First-principles data

Compound, Space group, System, Functional, Remark, Result
monoclinic TaNb2C3, "C2/m, No. 12", "C2/m-ordered, unlike-pair fraction 39%", GGA-PBE, -, density of states within about 0.4 eV of the Fermi level 0.434 states/eV per atom
NbTi2MoS8, P-6m2, "+1.6% uniaxial strain along [11-20], other dimensions held", GFN1-xTB (tight binding), -, "density of states within about 0.4 eV of the Fermi level 0.635 states/eV per atom; energy relative to the unstrained cell 1.828 meV/atom; uniaxial stress, positive in tension 1.942 GPa"
rhombohedral In6GaSb7, "R3m, No. 160", -0.8% isotropic strain within the (0001) plane, r²SCAN, doubtful, density of states within about 0.4 eV of the Fermi level 0.030 states/eV per atom
orthorhombic IrPtO4, "Pmmm, No. 47", -1% isotropic strain within the (001) plane, GGA-PBE, -, "density of states within about 0.4 eV of the Fermi level 0.495 states/eV per atom; energy relative to the unstrained cell 4.345 meV/atom; mean in-plane stress, positive in tension -6.165 GPa"
rhombohedral VNi4Si10, "R-3m, No. 166", -, GGA-PBEsol, -, density of states within about 0.4 eV of the Fermi level 0.304 states/eV per atom
orthorhombic AlB2Sb3, "Cmc21, No. 36", external pressure of 16 GPa, r²SCAN, -, density of states within about 0.4 eV of the Fermi level 0.092 states/eV per atom
Zr4Bi5P3, Pm, -, revPBE, -, density of states within about 0.4 eV of the Fermi level 0.488 states/eV per atom
monoclinic Ti4Nb4C5, "Cm, No. 8", +3.6% isotropic strain within the (001) plane, GGA-PBE, -, "density of states within about 0.4 eV of the Fermi level 0.487 states/eV per atom; energy relative to the unstrained cell 34.33 meV/atom; mean in-plane stress, positive in tension 11.38 GPa"
Co2Ni3Si10, Immm, "+2% biaxial strain in the (001) plane, other dimensions held", r²SCAN, -, density of states within about 0.4 eV of the Fermi level 0.170 states/eV per atom
tetragonal Fe5Co4Pt2Ni3, "P4mm, No. 99", uniaxially strained by -3% along [001], GGA-PBE, -, "density of states within about 0.4 eV of the Fermi level 0.974 states/eV per atom; spin polarisation near the Fermi level -57.53 %; largest spin moment on one atom 2.802 μB; energy relative to the unstrained cell 2.896 meV/atom; uniaxial stress, positive in tension -2.522 GPa"
Cu6Sn5, C2/c, "+3% biaxial strain in the (001) plane, other dimensions held", WC, -, density of states within about 0.4 eV of the Fermi level 0.348 states/eV per atom
monoclinic CdSn2O3, "P21/m, No. 11", at the lattice parameters of PbSn2O3, GGA-PBEsol, -, density of states within about 0.4 eV of the Fermi level 0.156 states/eV per atom
monoclinic La2Cu2ZnSn, "Pc, No. 7", -, r²SCAN, -, density of states within about 0.4 eV of the Fermi level 0.708 states/eV per atom
trigonal GeSi3C3Sn, "P3m1, No. 156", -, GFN1-xTB (tight binding), -, density of states within about 0.4 eV of the Fermi level 0.110 states/eV per atom
hexagonal Mo3ReS8, "P-6m2, No. 187", external pressure of 1.5 GPa, r²SCAN, -, density of states within about 0.4 eV of the Fermi level 0.239 states/eV per atom
Mg10TlGa, C2, -4.5% biaxial strain in the (001) plane, LAK, -, "density of states within about 0.4 eV of the Fermi level 0.344 states/eV per atom; mean in-plane stress, positive in tension -2.818 GPa"
hexagonal WMoN2, "P-6m2, No. 187", +2.4% isotropic strain within the (0001) plane, LDA, -, density of states within about 0.4 eV of the Fermi level 0.457 states/eV per atom
Mo5B2Si (T2), -, external pressure of 5 GPa, vdW-DF2, -, density of states within about 0.4 eV of the Fermi level 0.630 states/eV per atom
trigonal Ru2PtAg, "P3m1, No. 156", +1.5% isotropic strain within the (0001) plane, WC, -, density of states within about 0.4 eV of the Fermi level 0.732 states/eV per atom
Zr3Ti4N7, C2/m, -, r²SCAN, -, density of states within about 0.4 eV of the Fermi level 0.405 states/eV per atom
trigonal Fe5Pd, "P-3m1, No. 164", -, GGA-PBEsol, not the ground state, density of states within about 0.4 eV of the Fermi level 1.328 states/eV per atom; spin polarisation near the Fermi level -47.72 %; largest spin moment on one atom 2.737 μB
trigonal CdMn2Te3, "P3m1, No. 156", uniaxially strained by -1% along [0001], GGA-PBE, -, "density of states within about 0.4 eV of the Fermi level 0.300 states/eV per atom; largest spin moment on one atom 4.084 μB; energy relative to the unstrained cell 0.414 meV/atom; uniaxial stress, positive in tension -0.489 GPa"
monoclinic NiPtAg6Cu8, "Pm, No. 6", -1.2% isotropic strain within the (010) plane, GGA-PBEsol, -, "density of states within about 0.4 eV of the Fermi level 0.390 states/eV per atom; mean in-plane stress, positive in tension -2.484 GPa"
Ta2Nb2VMoN6, P-6, -, r2SCAN+rVV10, -, density of states within about 0.4 eV of the Fermi level 0.332 states/eV per atom
trigonal TiTaNbC3, "P-3m1, No. 164", "P-3m1-ordered, unlike-pair fraction 0%", GGA-PBEsol, -, density of states within about 0.4 eV of the Fermi level 0.307 states/eV per atom; energy relative to the P3m1 order 10.53 meV/atom
rhombohedral Au2AgSn3, "R-3c, No. 167", at the lattice parameters of Au2CuSn3, GGA-PBE, -, density of states within about 0.4 eV of the Fermi level 0.358 states/eV per atom
trigonal Ge5C7, "P3m1, No. 156", -, rVV10, -, density of states within about 0.4 eV of the Fermi level 0.147 states/eV per atom
monoclinic WMo3Te8, "Pm, No. 6", uniaxially strained by +0.5% along [010], PBE+D3(BJ), -, "density of states within about 0.4 eV of the Fermi level 0.349 states/eV per atom; energy relative to the unstrained cell 0.156 meV/atom; uniaxial stress, positive in tension 0.524 GPa"
orthorhombic TiZr2Ta5Si4, "Cmm2, No. 35", "-3% [010] uniaxial strain, lateral dimensions fixed", rSCAN, -, density of states within about 0.4 eV of the Fermi level 0.542 states/eV per atom
ZrTi5N6, C2/m, +1.5% uniaxial strain along [100], GGA-PBE, -, "density of states within about 0.4 eV of the Fermi level 0.416 states/eV per atom; energy relative to the unstrained cell 2.753 meV/atom; uniaxial stress, positive in tension 5.826 GPa"
BaHfV2O7, Imma, -, GGA-PBEsol, -, density of states within about 0.4 eV of the Fermi level 0.339 states/eV per atom; spin polarisation near the Fermi level 81.04 %; largest spin moment on one atom 1.070 μB
Ga3B3N5As, P3m1, -, r2SCAN+rVV10, -, density of states within about 0.4 eV of the Fermi level 0.098 states/eV per atom